crystal & symmetry & system & functional & remark & result \\
\hline
LiDySe$_2$ & R-3m & neutral lithium-site vacancy, simulation box of 28 atoms & DFT (PBEsol) & - & mean outward shift of the defect site's first shell of neighbours 0.054 Å; largest shift of a host atom 0.055 Å \\
spinel Mg$_2$VO$_4$ & - & vanadium-site lithium, 25% Li substitution & LAK & - & density of states within about 0.4 eV of the Fermi level 0.075 states/eV per atom; net spin moment of the cell 0.000 μB; largest spin moment on one atom 0.000 μB \\
CuSbSe & P213 & Mn substituting for Cu, 12.5% Mn & DFT-LDA & - & density of states within about 0.4 eV of the Fermi level 0.441 states/eV per atom; spin polarisation near the Fermi level -17.41 %; net spin moment of the cell 1.953 μB; largest spin moment on one atom 2.632 μB \\
L12 Fe$_3$Ga & - & iron-site vanadium, 1/24 substitution & DFT (PBEsol) & doubtful & density of states within about 0.4 eV of the Fermi level 0.678 states/eV per atom; spin polarisation near the Fermi level -23.05 %; net spin moment of the cell 49.52 μB; largest spin moment on one atom 2.421 μB \\
wolframite-type MgMoO$_4$ & P2/c & magnesium-site ruthenium, 1/4 substitution & hybrid DFT (HSE06) & - & lattice constant a 4.673 Å; lattice constant b 5.698 Å; lattice constant c 4.876 Å; mean distance from the doped site to its 6 nearest neighbours 2.063 Å; change in volume per atom -0.305 % \\
MoAl$_5$ & P6$_3$22 & - & optB88-vdW & - & density of states within about 0.4 eV of the Fermi level 0.203 states/eV per atom \\
Ga$_4$N$_3$As & Cm & gallium-site magnesium (next to 3 N), 1/16 substitution & MACE-MPA-0 (machine-learned potential) & - & substitution energy -0.73 eV \\
orthorhombic Sb$_2$S$_3$ & - & sulfur-site carbon (2-fold site), 1/24 substitution & r2SCAN+rVV10 & - & substitution energy 5.06 eV \\
Ti2VSn & P4/mmm & - & DFT (PBEsol) & without LO-TO splitting & top optical phonon 285 cm⁻¹ \\
Pb3ZrTi2O9 & Pm & - & DFT-LDA & doubtful: it includes the strain energy of another functional's geometry & energy of formation -2.67 eV per atom \\
RbGd$_2$CuS$_4$ & Cmcm & - & DFT (r2SCAN) & - & largest spin moment on one atom 6.988 μB \\
Ta$_5$Pt & Cmmm & (010)-oriented surface, 13.5 Å thick & rMS-RPBEl & - & work function 4.48 eV \\